DFT results

Crystal  Symmetry  Case  Theory  Remark  Result
alpha-FeP₄(0 0 1) slab  -  outermost layer 2 P, subsurface Fe and, on the other side, outermost layer P, subsurface 2 P and P  DFT-r2SCAN  -  surface energy γ̄ (mean of top and bottom surfaces) 1.70 J/m²; tensile surface stress averaged over both faces and all in-plane directions 1.6 N/m
iridium zinc boride Ir₂ZnB₂  I4/mmm, No. 139  (0 0 1) facet, outermost layer Ir, subsurface 2 B  DFT-r2SCAN  -  WF 4.46 eV
wurtzite GaP  -  V_Ga  DFT-HSE06  further charges may be stable  (2−/+) charge transition level above the VBM 0.90 eV; (2−/+) charge transition level below the CBM 1.27 eV; (3−/2−) charge transition level above the VBM 1.18 eV; (3−/2−) charge transition level below the CBM 0.98 eV
strontium tantalum nitride Sr₂TaN₃  C2/c, No. 15  V_Ta  DFT-HSE06  -  (+/3+) charge transition level above the VBM 1.22 eV; (+/3+) charge transition level below the CBM 2.29 eV; (0/+) charge transition level above the VBM 1.79 eV; donor ionization energy (0/+) 1.72 eV; acceptor ionization energy (−/0) 2.64 eV; (−/0) charge transition level below the CBM 0.87 eV
TiV15O24  P1  (1-11) surface, ending in 8 O over TiV7 and, on the other side, ending in 8 O over 8 V  DFT-r2SCAN  -  surface energy γ̄ (mean of top and bottom surfaces) 1.39 J/m²; tensile surface stress averaged over both faces and all in-plane directions 0.5 N/m
Ti7SiN8  Fm-3m  (100) surface, ending in Ti3SiN4 over N  DFT-r2SCAN  -  WF 3.05 eV
calcium platinum tin oxide Ca₂PtSnO₆  P2₁/c, No. 14  La_Ca, growth conditions giving the lowest defect formation energy  r²SCAN with HSE06 band edges  further charges may be stable  defect formation energy of the +1 charge state for EF at the valence band edge -0.99 eV; defect formation energy of the 0 charge state for EF at the valence band edge 1.27 eV
La₃Ir₀.₃₇₅Nb₀.₆₂₅O₇  Cmcm, No. 63  random solid solution  DFT-HSE06  -  calculated band gap 1.77 eV
PrPdZn intermetallic  P-62m, No. 189  (10-10) facet, outermost layer Pd, subsurface Pr  DFT-r2SCAN  -  WF 3.46 eV
SmSF(1 0 1) slab  P4/nmm, No. 129  outermost layer S, subsurface F  DFT-r2SCAN  4f levels left out  calculated Eg,surf 1.37 eV
scandium iron rhodium boride Sc₂FeRh₅B₂  P4/mbm, No. 127  (2 1 0) facet, outermost layer Sc, subsurface FeRh (out of FeRh₃) and Sc  DFT-r2SCAN  -  WF 4.00 eV
cubic Sc₂O₃  -  V_Sc  DFT-r2SCAN  the host may rearrange around v_Sc(+2); the host may rearrange around v_Sc(+1); a lower state of v_Sc(+2) may be missing  (+/2+) charge transition level above the VBM 0.02 eV